At the r2SCAN+rVV10 level, rhombohedral Eu(PF6)Cl [R3m] (remark: the magnetic order is undecided) shows a highest magnetic moment on any atom of 6.80 μB, a magnetic polarization J of 0.59 T and an energy of the lowest non-ferromagnetic order relative to the ferromagnetic state of 0.0 meV per magnetic atom. At the r2SCANh level, RaAlSiH [P3m1] shows a calculated E_gap of 1.4 eV.